DFT results

Crystal & Space group & Method & Remark & Average volume per atom [Å3/atom] \\
\hline
Ge2 Ir3 Si1 Ti3 & P-62m, No. 189 & DFT (r2SCAN) & - & 14.9 \\
Ti4Mo & P21/m & MACE-MPA-0 (machine-learned potential) & - & 16.6 \\
Ni1 Pt8 & I4/mmm, No. 139 & r²SCAN+rVV10 & - & 14.7 \\
Ge4 Mo1 V1 & Cmmm, No. 65 & DFT (r2SCAN) & - & 14.8 \\
Bi3 Ga4 P1 & P-43m, No. 215 & rSCAN & - & 28.8 \\
Cm3CdO4 & Pm-3m, No. 221 & hybrid DFT (HSE06) & not the ground state & 15.5 \\
Al2 Cu4 Y1 & I4/mmm, No. 139 & DFT (r2SCAN) & - & 14.7 \\
Cl6 K1 Sc1 Zn1 & C2, No. 5 & PET-MAD-S 1.6 (machine-learned potential) & - & 27.7 \\
CdCa4O5 & C2/m & DFT (PBEsol) & - & 13.5 \\
Mn3Cr2Fe3Co3Si5 & R3m & DFT (PBEsol) & doubtful & 10.7 \\
Rh2Co12NiPt & I4/mmm & PET-OMat-S (machine-learned potential) & - & 11.7 \\
Bi2 S2 Se1 & Immm, No. 71 & DFT (r2SCAN) & - & 30.1 \\